Computed values

tetragonal WSi2 by RPBE → relaxed volume difference with respect to the rev-vdW-DF2 value 1.6 %